Simulation summary

Task: estimate the scalar-relativistic r2SCAN result for the H–Rh pair (neutral atoms, isolated) (lowest-lying state found, unrestricted orbitals).
Answer: spin-squared expectation value ⟨S²⟩ at 1.2 Å 2.00 and spin-squared expectation value ⟨S²⟩ at 1.3 Å 2.00